DFT results

compound, space group, case, theory, remark, "lattice relaxation energy in charge state +1, starting from the relaxed structure of charge state 0 [eV]", "Huang-Rhys parameter for charge state +1, from the relaxed geometry of charge state 0", "effective phonon energy at charge +1, +1/0 configuration coordinate [meV]", "lattice relaxation energy in charge state 0, starting from the relaxed structure of charge state +1 [eV]", "Huang-Rhys parameter for charge state 0, from the relaxed geometry of charge state +1", "effective phonon energy at charge 0, +1/0 configuration coordinate [meV]"
ZnGaInO4, #10, "gallium-site chromium (Cr_Ga), with its cations ordered, net spin 2 μB at charge +1 and 3 μB at charge 0", DD-r2SCAN, such values missed their lab check, 1.39, 36, 35, 1.48, 41, 33